Crystal & System & Functional & Remark & Result \\
\hline
amorphous Al2O3 with 7.2 OH per nm² & reaction O-H* + AlMe2(OiPr) → O-AlMe2* + iPrOH (AlMe2(OiPr) = isopropoxodimethylaluminium) at a full inhibitor layer of bis(dimethylamino)dimethylsilane (bound by SiMe2(NMe2)2 + H* → SiC4H12N* + C2H7N; 1.8 per nm²), less one molecule per cell,, 1.11 nm² cell, gas at 10 Pa & transition-state theory on ωB97M-V//r2SCAN+rVV10 & not checked against measurements; one patch of a glass that a learned potential made; the slab has a lower form; with estimated vibrations & log₁₀ of the net reaction rate per surface site (s⁻¹) at 150 °C, side reactions ignored 2.4; log₁₀ of the net reaction rate per surface site (s⁻¹) at 250 °C, side reactions ignored 4.2; log₁₀ of the net reaction rate per surface site (s⁻¹) at 350 °C, side reactions ignored 4.3 \\
amorphous HfO$_2$ surface bearing 6.7 OH groups per nm² & reaction [C4H9S]* + Hf(MeCp)2Me(OMe) → Me* + [C4H9S]Hf(MeCp)2(OMe) (Hf(MeCp)2Me(OMe) = methoxo(methyl)bis(methylcyclopentadienyl)hafnium) at a full inhibitor layer of butanethiol (bound by BuSH + OH* → C4H9S* + H2O; 3.3 per nm²), less one molecule per cell,, 1.19 nm² supercell, gas pressure 10 Pa & transition-state theory on ωB97M-V//r2SCAN+rVV10 & not checked against measurements; one patch of a glass that a learned potential made; with estimated vibrations & log₁₀ of the net reaction rate per surface site (s⁻¹) at 150 °C, side reactions ignored -15.1; log₁₀ of the net reaction rate per surface site (s⁻¹) at 250 °C, side reactions ignored -11.4; log₁₀ of the net reaction rate per surface site (s⁻¹) at 350 °C, side reactions ignored -9.0 \\
bare W(110) & reaction Hf(NMe2)4 → Hf(NMe2)3* + NMe2* (Hf(NMe2)4 = tetrakis(dimethylamido)hafnium) at a full inhibitor layer of chlorotrimethylsilane (bound by SiMe3Cl → SiC3H9* + Cl*; 2.0 per nm²), 1.48 nm² cell, gas at 10 Pa & transition-state theory on optB88-vdW//r2SCAN+rVV10 & not checked against measurements; a product has no bond to the surface, and might desorb; from a constrained structure, not a true saddle; the inhibitors move aside, over an unknown barrier; the product can fall back, so it assumes a further step that takes 1 s; with estimated vibrations & log₁₀ of the net reaction rate per surface site (s⁻¹) at 150 °C, side reactions ignored -4.8; log₁₀ of the net reaction rate per surface site (s⁻¹) at 250 °C, side reactions ignored -6.5; log₁₀ of the net reaction rate per surface site (s⁻¹) at 350 °C, side reactions ignored -8.6 \\
OH-terminated a-WO$_3$ (4.1 OH/nm²) as a model for tungsten native oxide & reaction O-H* + HfCp2Cl2 → O-Hf(C5H5)Cl2* + CpH (HfCp2Cl2 = dichlorobis(cyclopentadienyl)hafnium), 1.46 nm² supercell, gas pressure 10 Pa & transition-state theory on optB88-vdW//r2SCAN+rVV10 & r2SCAN+rVV10 missed its lab check on sticking probabilities; a lower path may exist; one patch of a glass that a learned potential made; with estimated vibrations & log₁₀ of the net reaction rate per surface site (s⁻¹) at 150 °C, side reactions ignored -3.4; log₁₀ of the net reaction rate per surface site (s⁻¹) at 250 °C, side reactions ignored -3.1; log₁₀ of the net reaction rate per surface site (s⁻¹) at 350 °C, side reactions ignored -3.0; log₁₀ of the net reaction rate per surface site (s⁻¹) at 450 °C, side reactions ignored -2.9 \\
amorphous MoO$_3$ with an OH density of 4.1 nm⁻², as a model of native Mo oxide & reaction O-H* + Ru(chd)(CO)3 → O-Ru(CO)3(chd·H)* (Ru(chd)(CO)3 = tricarbonyl(1,3-cyclohexadiene)ruthenium), 1.46 nm² supercell, gas pressure 10 Pa & transition-state theory on HSE06-D3(BJ)//r2SCAN+rVV10 & r2SCAN+rVV10 missed its lab check on sticking probabilities; an electron probably moves on adsorption; one patch of a glass that a learned potential made; the product can fall back, so it assumes a further step that takes 1 s; with estimated vibrations & log₁₀ of the net reaction rate per surface site (s⁻¹) at 150 °C, side reactions ignored -1.2; log₁₀ of the net reaction rate per surface site (s⁻¹) at 250 °C, side reactions ignored -3.8; log₁₀ of the net reaction rate per surface site (s⁻¹) at 350 °C, side reactions ignored -5.5; log₁₀ of the net reaction rate per surface site (s⁻¹) at 450 °C, side reactions ignored -6.8 \\
amorphous SiO2 with 4.1 OH per nm² & reaction O-H* + Ru(EtCp)2 → O-Ru(EtCp)* + EtCpH (Ru(EtCp)2 = bis(ethylcyclopentadienyl)ruthenium) at a full inhibitor layer of trimethoxy(propyl)silane (bound by Si(nPr)(OMe)3 + H* → SiC5H13O2* + CH4O; 2.8 per nm²), less one molecule per cell,, 1.45 nm² cell, gas at 10 Pa & transition-state theory on rev-vdW-DF2//r2SCAN+rVV10 & not checked against measurements; one patch of a glass that a learned potential made; the slab has a lower form; with estimated vibrations & log₁₀ of the net reaction rate per surface site (s⁻¹) at 150 °C, side reactions ignored -24.2; log₁₀ of the net reaction rate per surface site (s⁻¹) at 250 °C, side reactions ignored -19.8; log₁₀ of the net reaction rate per surface site (s⁻¹) at 350 °C, side reactions ignored -17.0 \\
amorphous TiO$_2$ slab with a surface OH density of 4.1 nm⁻² after a single ligand exchange between Ru(EtCp)2 and O-H* giving O-Ru(EtCp)* and HEtCp & reaction Ru(EtCp)* + H2 → RuH(EtCp)* + H* (with that H on an atom that held the fragment), 1.46 nm² supercell, gas pressure 10 Pa & transition-state theory on HSE06-D3(BJ)//r2SCAN+rVV10 & not checked against measurements; includes a rearrangement of the surface; one patch of a glass that a learned potential made; the adsorbed molecule has a nearly broken bond; the product can fall back, so it assumes a further step that takes 1 s & log₁₀ of the net reaction rate per surface site (s⁻¹) at 150 °C, side reactions ignored -2.4; log₁₀ of the net reaction rate per surface site (s⁻¹) at 250 °C, side reactions ignored -4.0; log₁₀ of the net reaction rate per surface site (s⁻¹) at 350 °C, side reactions ignored -5.0; log₁₀ of the net reaction rate per surface site (s⁻¹) at 450 °C, side reactions ignored -5.8 \\
model native oxide of Cu: Cu$_2$O(100), bridging OH coverage 5.6 per nm² & reaction Ru(chd)(CO)3 → C9H7O3Ru* + H* (by C-H scission; Ru(chd)(CO)3 = tricarbonyl(1,3-cyclohexadiene)ruthenium), 1.43 nm² supercell, gas pressure 10 Pa & transition-state theory on HSE06-D3(BJ)//r2SCAN+rVV10 & r2SCAN+rVV10 missed its lab check on sticking probabilities; a by-product's leaving isn't counted; a lower path may exist; the product can fall back, so it assumes a further step that takes 1 s; with estimated vibrations & log₁₀ of the net reaction rate per surface site (s⁻¹) at 150 °C, side reactions ignored -17.4; log₁₀ of the net reaction rate per surface site (s⁻¹) at 250 °C, side reactions ignored -14.4; log₁₀ of the net reaction rate per surface site (s⁻¹) at 350 °C, side reactions ignored -13.2; log₁₀ of the net reaction rate per surface site (s⁻¹) at 450 °C, side reactions ignored -13.3 \\